DFT results

* MoF₆ over a complete fcc-hollow H adlayer on Co(0001), intact molecule, surface coverage 1.19 nm^-2: r2SCAN+rVV10 nearest nonbonded approach of adsorbate F to surface Co 3.06 Å, maximum adsorption-induced Mo–F bond length change 0.045 Å